Calculated properties

## amorphous SiO2 with a surface OH density of 4.1 nm⁻², band of the O-H stretch of hydrogen-bonded OH bonded to Si (the 2nd highest in wavenumber of 3 such; one mode per cell) at the reacting site after the step O-H* + SiMe3(OEt) → O-SiMe2(OEt)* + CH4, 1.5 nm² supercell
r2SCAN+rVV10 results
remark: not checked against measurements; one small patch, and a learned potential made the glass; the product may have lower forms
infrared intensity (per cell, field normal to the surface): 0.5 km/mol